cubic InKRb2H6 (space group Fm-3m) / HSE06 / theoretical direct band gap 3.26 eV / theoretical energy gap including spin-orbit interaction 2.93 eV
Cu3FeS4 (space group P-43m) / r²SCAN / magnetization M 0.38 μB per atom
Ba6RhAs2I3 (space group C2/m) / r²SCAN+rVV10 / atomic volume 39.7 Å³/atom
hexagonal Cu5Zr (space group P6/mmm) / r²SCAN / N_4d(EF) of Zr in states/(eV·Zr atom) 2.60 / N_3d(EF) of Cu in states/(eV·Cu atom) 0.25